Simulation summary

We ran r2SCAN on Pu2PdTlS4 (Cmcm) and found that its field gradient Vzz (Tl) is 6.31 ×10²¹ V/m² and its field gradient's asymmetry (Tl) is 0.40. When Au4Sr3P2 (C2/m) is calculated with r2SCAN, the mean Bader charge (Sr) is 1.48 e, the mean Bader charge (Au) is -0.71 e and the mean Bader charge (P) is -0.80 e. We ran r2SCAN on ZnAg3Na3F8 (R-3m) and found that its energy above hull is 21 meV/atom, its cohesive energy is 3.51 eV/atom and its density is 4.82 g/cm³. When Cr2CaK3Cl9 (P-3m1) is calculated with r2SCAN+U+rVV10, the states at the Fermi level is 0.057 per eV per atom. We ran r2SCAN with spin–orbit coupling on TlHgIrF6 (P-31c) and found that its valence spin splitting is 0.00 meV, its valence spin splitting coefficient α is 0.00 eV Å, its conduction spin splitting is 0.00 meV and its conduction spin splitting coefficient α is 0.00 eV Å. We ran r2SCAN+rVV10 on ZrPu2Rb3Se6 (C2/m) and found that its states at the Fermi level is 0.49 per eV per atom. We ran r2SCAN+rVV10 on IrLa3As (Cmcm) and found that its net spin moment (with spin-orbit coupling) is 0.38 μB per formula unit. We ran r2SCAN on MgNa2TeS4 (Imma) and found that its hole mass (along c) is 0.41 m_e, its hole mass (along b) is 1.3 m_e and its hole mass (along a) is 2.2 m_e.